In-deficient site (V_In) with 3 H added, close to the a-Al2O3/a-In3GaZn2O8 interface, 2.3 Å into the amorphous In3GaZn2O8 from interface 1 by HISS (remark: one site in one model; the same calculation in HSE06 missed its lab check) => E(+3/+2) − EV, with EV of amorphous In3GaZn2O8 1.33 eV, E(+2/0) − EV, with EV of amorphous In3GaZn2O8 1.60 eV
H3PO4-mediated Si–O cleavage in the Si(OH)3-OAs(OH)2 model of arsenic-doped oxide in aqueous solution, 3 further explicit waters, etchant at 1 mol/L, associative path by LC-ωPBE-D3(BJ)/SMD//B3LYP-D4 (remark: this method missed its lab check) => Gibbs free energy of the reactant complex relative to the separated reactants at 25 °C 14.9 kJ/mol, G(TS1) − G(separated reactants) for Si–O formation at 25 °C 60.8 kJ/mol, ΔG(INT1, adduct) at 25 °C relative to separated reactants 50.6 kJ/mol, free energy of intermediate 2 (an adduct) with respect to the isolated reactants at 25 °C 56.8 kJ/mol, ΔG(separated reactants → Si-O cleavage TS3) at 25 °C 63.2 kJ/mol, relative free energy of the product complex (PC) at 25 °C, with the sum of the isolated reactants set to zero 10.5 kJ/mol
amorphous In-Ga-Zn oxide (In:Ga:Zn = 2:2:1), O atom (bonded to 2 In and 1 Ga; 3.35 Å from the defect) at interstitial H (charge +1; as a hydroxyl; nearest metals Ga at 2.3 Å, Ga at 2.4 Å, Ga at 2.6 Å, Zn at 2.7 Å and In at 2.7 Å) by HSE06 on r²SCAN geometries (remark: such values missed their lab check; a learned potential made the glass) => oxygen-17 quadrupolar coupling C_Q 5.01 MHz
the gas-phase dissociative electron attachment e⁻ + Au(NH3) → Au⁻ + NH3 by ωB97M-V//ωB97X-D3(BJ) (remark: not checked against measurements; unsure, as CCSD(T) disagrees) => thermochemical threshold Eth(0 K) -1.41 eV
the gas-phase dissociative electron attachment e⁻ + TaCl2(OMe) → TaCl2 + OCH3⁻ by r²SCAN-D4//ωB97X-D3(BJ) (remark: not checked against measurements; a ground state's spin is unsure) => thermochemical threshold Eth(0 K) 3.53 eV
NiAl (space group Pm-3m), step along [010] on the Al-ended (100) surface, unreconstructed, one layer high, from the vicinal (401) surface with terraces 11.4 Å wide, second lowest-energy edge termination in PBEsol at midway chemical potentials, whose least coordinated atom is Al with 6 neighbours, with 0.5 more Al atoms per period than the crystal and its terraces would have, for the Ni atom with 12 neighbours within 2.98 Å by PBEsol => outward displacement from the bulk position normal to the vicinal surface 0.12 angstrom, average bond length change relative to bulk 1.9 %, mean energy of the filled d states (EF set to zero) -2.23 eV
amorphous In-Ga-Zn oxide (In:Ga:Zn = 5:1:6), O atom (bonded to 1 In, 1 Ga and 2 Zn; 2.95 Å from the defect) at interstitial H (charge +1; as a hydroxyl; nearest metals Zn at 2.5 Å, Zn at 2.6 Å, In at 2.7 Å, In at 3.0 Å and Zn at 3.3 Å) by LAK on r²SCAN geometries (remark: such values missed their lab check; a learned potential made the glass) => oxygen-17 quadrupolar coupling C_Q -1.21 MHz
amorphous SiO2 with 4.1 OH per 100 Å² of surface, tetrakis(dimethylamido)hafnium adsorbed on a full inhibitor layer of bis(dimethylamino)dimethylsilane (bound by SiMe2(NMe2)2 + H* → SiC4H12N* + C2H7N; 2.1 per nm²), less one molecule per cell,, 1.45 nm² cell, gas at 10 Pa by transition-state theory on optB88-vdW//r²SCAN+rVV10 (remark: not checked against measurements; one patch of a glass that a learned potential made; the reference layer relaxed to a lower form; the slab has a lower form; with estimated vibrations) => base-10 logarithm of the equilibrium fractional coverage of the intact adsorbate at 250 °C, without reactions -5.3